According to RPBE, Mo(Fe) Σ3 (112)/[1-10] symmetric tilt grain boundary, bcc Mo host with Fe at the boundary (one impurity atom per 0.73 nm²) (remark: only its sign in r2SCAN was checked against measurements) has a Rice-Wang ΔW_sep per solute, most favorable free-surface site on either side of the fracture (< 0 embrittling) of -0.36 eV.